Compound, Symmetry, Case, Method, Remark, Result
Pt2Ni3, I4/mmm, "(110) surface, 7.6 Å film", PBEsol, -, density of states N(E) averaged over approximately E_F ± 0.2 eV 1.686 states/eV per atom; near-E_F spin polarization -54.88 %; maximum spin magnetic moment on a single atom 0.751 Bohr magnetons
Rh2Zn, I4/mmm, "(001) surface, 21.9 Å film", r2SCAN+rVV10, -, density of states N(E) averaged over approximately E_F ± 0.2 eV 1.414 states/eV per atom
face-centered cubic palladium(1 1 1), -, 17.9 Å film, optB88-vdW, -, density of states N(E) averaged over approximately E_F ± 0.2 eV 2.384 states/eV per atom
tetragonal Pt5Zn4Ga(1 1 0), P4/mmm, 8.0 Å film, r2SCAN+SOC, doubtful, density of states N(E) averaged over approximately E_F ± 0.2 eV 0.359 states/eV per atom
cubic TaSi(0 0 1), P2_13, 7.5 Å film, LDA (VWN), -, density of states N(E) averaged over approximately E_F ± 0.2 eV 0.532 states/eV per atom
tetragonal CrRh2, I4/mmm, -, r²SCAN, -, density of states N(E) averaged over approximately E_F ± 0.2 eV 0.912 states/eV per atom; average Fermi velocity 4.739 10⁵ m/s
PdAl, -, "(110) thin film, about 10 Å thick, with Zn for the outermost Al", HSE06, -, density of states N(E) averaged over approximately E_F ± 0.2 eV 0.241 states/eV per atom
TiVMoPt, F-43m, "(110) surface, 6.5 Å film", r²SCAN, -, density of states N(E) averaged over approximately E_F ± 0.2 eV 0.964 states/eV per atom
monoclinic Mg4Co(0 0 1), C2/c, 3.9 Å film, r²SCAN, -, density of states N(E) averaged over approximately E_F ± 0.2 eV 0.604 states/eV per atom; near-E_F spin polarization -19.81 %; maximum spin magnetic moment on a single atom 1.578 Bohr magnetons
La2Zn2In, P4/mbm, -, AM05, -, density of states N(E) averaged over approximately E_F ± 0.2 eV 0.905 states/eV per atom
In2Te, C2/m, "(001) surface, 12.6 Å film", HSE06, -, density of states N(E) averaged over approximately E_F ± 0.2 eV 0.176 states/eV per atom
monoclinic In3AlN2As2, Cm, -, PBEsol, -, density of states N(E) averaged over approximately E_F ± 0.2 eV 0.149 states/eV per atom
WPd3, -, "(100) thin film, about 9 Å thick ({0001} on the underlying hexagonal axes)", HSE12s, -, density of states N(E) averaged over approximately E_F ± 0.2 eV 0.617 states/eV per atom
RuIn3, -, "(100) thin film, about 7 Å thick, with Ga for the outermost In", PBEsol, -, density of states N(E) averaged over approximately E_F ± 0.2 eV 0.319 states/eV per atom
Mg3RhCu2, P-3m1, "(10-10) surface, 11.4 Å film", BEEF-vdW, doubtful, density of states N(E) averaged over approximately E_F ± 0.2 eV 0.383 states/eV per atom
cubic ScZrRuCo(1 1 0), F-43m, 6.7 Å film, r2SCAN+rVV10, doubtful, density of states N(E) averaged over approximately E_F ± 0.2 eV 0.975 states/eV per atom